DFT results

Zr₂Ta₂C₃ (C2/m, No. 12) / r2SCAN / N(EF) including spin-orbit coupling: 0.30 per eV per atom / E_coh (SOC): 7.87 eV/atom
Ag₂H₂F₅ (C2/m, No. 12) / r2SCAN / mean atomic volume: 13.3 A^3/atom
Ni₂GeO₄ (Fd-3m, No. 227) / HSE06 / computed VBM–CBM gap: 3.91 eV
MnGa₂SbO₈ (Cmmm, No. 65) / r²SCAN+U / elastic tensor component C11: 484 GPa / elastic tensor component C12: 42.3 GPa / elastic tensor component C13: 119 GPa / elastic tensor component C22: 343 GPa / elastic tensor component C23: 156 GPa / elastic tensor component C33: 461 GPa
K2MnTe2 (Ibam) / r²SCAN+rVV10 / Pugh's ratio B/G: 2.45 / longitudinal wave velocity: 2.96 km s⁻¹ / shear-wave speed cs: 1.52 km s⁻¹ / average sound speed v_avg: 1.70 km s⁻¹ / T_Debye: 154 K / amorphous limit of the lattice thermal conductivity: 0.31 W/(m K)
La₂AuGe₃ (C2/m, No. 12) / r2SCAN / worst-axis ρ0λ: 34.8 ×10⁻¹⁶ Ω m²
La2AlSn8 (P4/mmm) / r2SCAN / dNN(Al–Sn): 2.92 angstrom / dNN(La–Sn): 3.34 angstrom
orthorhombic Sb2Se3 (Pnma) / r²SCAN+rVV10 shifted to the HSE06 gap / computed offset of the absorption onset above the band gap: 0.53 eV / energy at which direct absorption first reaches 10 per micrometre: 2.14 eV / absorption coefficient at 589 nm from direct transitions: 9.3 per μm / ideal solar conversion efficiency of a 0.5 micron thick PV cell without phonon-assisted absorption: 17.7 %
RbAgPuTe₃ (Cmcm, No. 63) / r²SCAN+rVV10 / maximum integrated spin magnetization within an atomic sphere: 4.58 μB / ΔE (lowest non-altermagnetic order minus lowest altermagnetic order): -12 meV per magnetic atom
C₁₀H₁₂CuN₈S₂ (P2₁/c, No. 14) / r²SCAN+rVV10 / fully spin-polarised energy range at the top of the valence band: 0.04 eV / conduction band edge splitting ΔEc between spin channels: 2.29 eV
CmTe₂O₅Br (I4/mmm, No. 139) / r²SCAN+rVV10 / computed VBM–CBM gap: 2.96 eV
LaTh3S4 (Cmmm) / r2SCAN / N(EF) including spin-orbit coupling: 0.52 per eV per atom
Au8SnSb6 (P-1) / r2SCAN / mean atomic volume: 24.3 A^3/atom
SrCoPdAs2 (I-4m2) / r2SCAN / volume dependence of the magnetic moment, ∂ln m/∂ln V: 0.68 / bulk modulus: 63.6 GPa
Cs₂AgBiCl₆ double perovskite (Fm-3m, No. 225) / r²SCAN+rVV10 / average net Bader charge per Cs atom: 0.89 e / average net Bader charge per Ag atom: 0.66 e / average net Bader charge per Bi atom: 1.71 e / average net Bader charge per Cl atom: -0.69 e
ScPaGeO₆ (P-31c, No. 163) / r²SCAN with spin–orbit coupling / r2SCAN band gap with spin-orbit coupling: 3.10 eV